Pb5SnS4Se2 (C2/m, no. 12), -1.5% axial strain in the [010] direction by DFT-PBE → calculated band gap 0.17 eV